First-principles data

compound & symmetry & system & method & remark & enthalpy of formation [eV per atom] & experimental value \\
\hline
Y2Cu4As5 & I4/mmm & - & r2SCAN+rVV10 & - & -0.7 & - \\
In12Mn & Im-3, no. 204 & - & SevenNet-l3i5 (machine-learned potential) & - & 0.0 & - \\
NbNi & Pmma, no. 51 & - & PET-OMat-S (machine-learned potential) & - & -0.1 & NbNi (phase not stated): formation enthalpy -45.2 kJ/mol, or -0.234 eV/atom \\
Al2CF2 & R-3m, no. 166 & - & vdW-DF-cx & doubtful: it includes the strain energy of another functional's geometry & -1.8 & - \\
Co4NbPt & F-43m, no. 216 & - & DFT-HSE06 & doubtful: it includes the strain energy of another functional's geometry & -0.2 & - \\
K3ErV2O8 & P-3m1 & - & DFT-r2SCAN & - & -2.9 & - \\
Co2Sc3Zn & P4/mmm, no. 123 & spin-polarized, FM & DFT-HSE06 & - & -0.5 & - \\
AgSbTl2 & Amm2, no. 38 & - & DFT-HSE06 & doubtful: it includes the strain energy of another functional's geometry & 0.1 & - \\
AsCaCu & I41md, no. 109 & - & DFT-PBEsol & - & -0.8 & - \\
Rb2Na3Br5 & C2/m & - & DFT-r2SCAN & - & -2.0 & - \\
C7H4I2O & P21, no. 4 & - & r2SCAN+D3(BJ) & - & -0.1 & - \\
NbS4Sn & Pmmn, no. 59 & - & DFT-r2SCAN & doubtful: it includes the strain energy of another functional's geometry & -0.6 & - \\